Calculated properties

Q: What does HSE03 give for the (1 0 0) surface plane of Pd₆ZnSi (I4/mmm, tetragonal) (6.1 Å film) (remark: doubtful: it includes the strain energy of another functional's geometry)?
A: The specific surface energy is 1.29 J/m^2.

Q: What does B1WC give for Cu₂HfSe₂S (P2₁/m, monoclinic) (remark: doubtful: it includes the strain energy of another functional's geometry)?
A: The mixing enthalpy with respect to P21/m Cu₂HfS₃ and P21/m Cu₂HfSe₃ is -4.312 meV per atom.

Q: What does PBEsol give for Mg₄CuAu₂Ge (C2/m, monoclinic)?
A: The average volume per atom is 17.0 Å^3/atom.

Q: What does r2SCAN give for a neutral missing oxygen atom (site 1 of 2) in H₃CuZnO₃Cl (P2₁/m, monoclinic) (36-atom cell)?
A: The total magnetic moment per cell is 2 μB and the largest local magnetic moment (spin contribution) is 0.693 μB.

Q: What does rMS-RPBEl give for Fe₂Al (I4/mmm, tetragonal) (remark: doubtful: it includes the strain energy of another functional's geometry)?
A: The enthalpy of formation is -0.23 eV per atom.

Task: estimate the PBEsol result for the (010) surface of Ca2PdAu (P21/m) (4.5 Å film).
Answer: specific surface energy 0.90 J/m^2

Q: What does r2SCAN give for a magnesium atom occupying a titanium lattice site in TiNbGe (P4/nmm, tetragonal) (1 in 8)?
A: The ΔE_sub is 1.69 eV.

Q: What does HSE06 give for the (0 1 0) surface plane of In₆Ga₂Bi (C2/m, monoclinic) (9.4 Å film)?
A: The theoretical E_gap is 0.00 eV.